First-principles data

When hexagonal InAlSe3 (P61, hexagonal) is calculated with HSE06, the minimum direct CB1–CB2 splitting near the CBM (HSE06, up to 5 eV) is 0.11 eV. When monoclinic InGa2N3 (Cm, monoclinic) is calculated with HSE06, the minimum direct CB1–CB2 splitting near the CBM (HSE06, up to 5 eV) is 2.48 eV. We ran HSE06 on Be2Si2AsP3 (C2) and found that its minimum direct CB1–CB2 splitting near the CBM (HSE06, up to 5 eV) is 0.22 eV. We ran HSE06 on tetragonal In2GeSe (I-42d, tetragonal) and found that its minimum direct CB1–CB2 splitting near the CBM (HSE06, up to 5 eV) is 1.55 eV. When MgZn2S3 (Cmc21) is calculated with HSE06, the minimum direct CB1–CB2 splitting near the CBM (HSE06, up to 5 eV) is 0.92 eV. We ran HSE06 on tetragonal Sr3Ga2O6 (I4/mmm, tetragonal) and found that its minimum direct CB1–CB2 splitting near the CBM (HSE06, up to 5 eV) is 1.55 eV. We ran HSE06 on monoclinic ordered BeGeSb0.5P1.5 (C2, monoclinic) and found that its minimum direct CB1–CB2 splitting near the CBM (HSE06, up to 5 eV) is 0.04 eV. When β-K2SO4-type barium orthosilicate is calculated with HSE06, the minimum direct CB1–CB2 splitting near the CBM (HSE06, up to 5 eV) is 0.09 eV. When tetragonal MgIn2GeN4 (I-42m, tetragonal) is calculated with HSE06, the minimum direct CB1–CB2 splitting near the CBM (HSE06, up to 5 eV) is 2.60 eV. When monoclinic ordered BeSnAs0.5P1.5 (C2, monoclinic) is calculated with HSE06, the minimum direct CB1–CB2 splitting near the CBM (HSE06, up to 5 eV) is 0.05 eV. We ran HSE06 on monoclinic MgB2O4 (magnesium metaborate) (C2/c, monoclinic) and found that its minimum direct CB1–CB2 splitting near the CBM (HSE06, up to 5 eV) is 0.91 eV. We ran HSE06 on tetragonal ordered Ba3Sb0.5P1.5 (I-42d, tetragonal) (carriers: electrons) and found that its minimum direct CB1–CB2 splitting near the CBM (HSE06, up to 5 eV) is 0.34 eV.